Formula & Symmetry & System & Theory & Remark & Result \\
\hline
intermetallic Ta$_4$WRu & - & (110) slab, thickness ≈ 9 Å, Co substituted for the outermost Ru & PBEsol & doubtful & density of states within about 0.2 eV of the Fermi energy 0.776 states/eV per atom \\
calcium yttrium lead oxide (Ca$_4$Y$_7$PbO$_{16}$) & No. 8 & small pair separation & r²SCAN & doubtful & theoretical largest energy gap near the Fermi level 1.824 eV \\
Sr$_2$ZnNSb & No. 11 & - & r²SCAN & - & unit-cell parameter a 7.102 Å; b-axis length 4.198 Å; unit-cell parameter c 8.845 Å \\
ordered Cs$_{0.5}$Rb$_{0.5}$HCl$_2$ (100) surface & No. 97 & slab thickness = 3.6 Å & LDA & doubtful: it includes the strain energy of another functional's geometry & surface energy per unit area 0.2 J m-2 \\
intermetallic TiAl$_2$ & No. 139 & Pb$_\text{Al}$ center, substituted fraction x = 1/18 & WC & doubtful: it includes the strain energy of another functional's geometry & substitution energy 1.6 eV \\
intermetallic V$_2$W (10-10) surface & No. 194 & slab thickness = 4.2 Å & PBEsol & - & electron work function 4.4 eV \\
intermetallic Ba$_3$Zn$_2$Pb$_4$ & No. 12 & - & PBEsol & - & heat of formation -0.4 eV per atom \\
strontium gold copper germanide (SrAuCuGe$_2$) & No. 119 & (100) slab, slab thickness = 10.9 Å & mBEEF & doubtful & density of states within about 0.2 eV of the Fermi energy 0.474 states/eV per atom \\
gallium aluminum telluride (GaAlTe$_3$) & No. 9 & (010) slab, slab thickness = 18.9 Å & HSE06 & - & surface energy per unit area 0.3 J m-2 \\
barium yttrium zirconium oxide (Ba$_2$YZrO$_6$) & No. 12 & V$_\text{O}^{0}$ center (5-fold site), 30-atom supercell, referenced to the pure elements & MACE-MPA-0 (machine-learned potential) & - & energy of formation -0.3 eV \\
CeMnSi & P4/nmm & neutral H interstitial, 24-atom cell & PBEsol & - & density of states within about 0.4 eV of the Fermi energy 1.859 states/eV per atom; degree of spin polarisation around E$_F$ -4.64 %; net spin magnetic moment per cell 1.47 μ_B; largest on-site spin moment 0.693 μ_B \\
calcium copper platinum germanide (CaCuPtGe$_2$) & No. 119 & - & mBEEF & - & density of states within about 0.4 eV of the Fermi energy 0.423 states/eV per atom \\
zirconium ruthenium silicide (ZrRu$_2$Si$_2$) & No. 139 & - & LAK & - & heat of formation -0.8 eV per atom \\
barium aluminum germanide (BaAl$_2$Ge$_2$) & No. 139 & (101) slab, slab thickness = 8.1 Å & r²SCAN & - & density of states within about 0.2 eV of the Fermi energy 0.336 states/eV per atom \\
intermetallic Ag$_6$Al (001) surface & No. 12 & slab thickness = 6.3 Å & r2SCAN+D3(BJ)-ATM & - & density of states within about 0.2 eV of the Fermi energy 0.279 states/eV per atom \\
beta-MoGe2 & I4/mmm & Sc substituting for Ge, 1 in 18 & r²SCAN & - & density of states within about 0.4 eV of the Fermi energy 0.280 states/eV per atom \\
SrCaCdP2 & Cmc21 & - & r²SCAN & - & bulk modulus K 50 GPa \\
ordered ScTe$_{0.5}$Se$_{0.5}$ (11-20) surface & No. 166 & slab thickness = 13.8 Å & r2SCAN+D3(BJ) & - & electron work function 3.2 eV \\
tantalum nitride (TaN) & No. 189 & Ni$_\text{Ta}$ center (6-fold site), substituted fraction x = 1/18 & SevenNet-l3i5 (machine-learned potential) & - & substitution energy 4.2 eV \\
manganese iron sulfide (MnFeS$_2$) & No. 115 & two-dimensional (2D) nanosheet, 4 layers thick & HSEsol & - & theoretical band gap E$_g$ 0.0 eV \\
Sr$_2$ZnO$_2$I$_2$ & No. 139 & - & r2SCAN+D4 & - & hole effective mass (harmonic mean over directions) 0.743 m_e \\
intermetallic Mg$_6$IrPd$_2$ & No. 164 & V$_\text{Mg}^{0}$ center (next to 3 Ir, 7 Mg and 4 Pd), 36-atom host supercell & MS0 & - & density of states within about 0.4 eV of the Fermi energy 0.347 states/eV per atom \\
MoCo3Al2 & P4/mmm & - & HSE12s & - & density of states within about 0.4 eV of the Fermi energy 0.191 states/eV per atom \\
Au4InSnSb2 & I4/mmm & (100) surface, 11.3 Å film & MS-B86bl & doubtful: it includes the strain energy of another functional's geometry & surface energy per unit area 0.4 J m-2 \\
cadmium mercury zinc telluride (Cd$_3$Hg$_2$ZnTe$_6$) & No. 1 & Zn$_\text{Cd}^{0}$ center (site 2 of 3), 36-atom supercell, referenced to the pure elements & optB88-vdW & doubtful: it includes the strain energy of another functional's geometry & energy of formation -0.1 eV \\
Zr18Mo6PdRh11 & P-31m & - & HSE06 & - & density of states within about 0.4 eV of the Fermi energy 0.432 states/eV per atom \\
scandium sulfide (Sc$_2$S$_3$) & No. 15 & P$_\text{S}$ center (site 1 of 2), substituted fraction x = 1/30 & LDA & - & net spin magnetic moment per cell 1 μ_B; largest on-site spin moment 0.273 μ_B \\
niobium chromium silicide (NbCrSi) & No. 189 & (10-10) slab, slab thickness = 5.7 Å & PBEsol+DMFT & - & maximum long-time d-shell magnetic moment in the paramagnetic phase 2.193 μ_B; instantaneous d-shell moment (maximum over sites) 2.887 μ_B \\
intermetallic Zr$_3$Ti$_2$Zn (110) surface & No. 123 & slab thickness = 4.3 Å & r²SCAN & - & surface energy per unit area 1.5 J m-2 \\
lanthanum zirconium arsenide (LaZrAs) & No. 129 & - & r²SCAN & - & heat of formation -1.1 eV per atom \\
Hf2Ge3SiN8 & Cm & In substituting for Ge (3-fold site), 1 in 6 & CAM-B3LYP & doubtful: the moment doesn't fit the electron count, so bands are partly filled on this k-mesh & theoretical largest energy gap near the Fermi level 2.860 eV; theoretical highest occupied to lowest unoccupied eigenvalue gap 0.000 eV; net spin magnetic moment per cell 0.778 μ_B; largest on-site spin moment 0.115 μ_B \\
B$_5$N$_4$P (100) surface & No. 82 & slab thickness = 6.0 Å & PBEsol & - & EA 4.2 eV \\